Calculated properties

With r2SCAN+rVV10, we obtain for Np-237 Mossbauer data on Cs2NpRb3S6 in C2/m, monoclinic an isomer shift against NpAl2 (Np) of -47 mm/s.
Calculations on La2CoCu in P4/mmm with r2SCAN meta-GGA yield an interband ε2 (0.5 eV) of 51, an interband ε2 (0.75 eV) of 26, an interband ε2 (1 eV) of 23, an interband ε2 (1.25 eV) of 20, an interband ε2 (1.5 eV) of 18 and an interband ε2 (2 eV) of 16.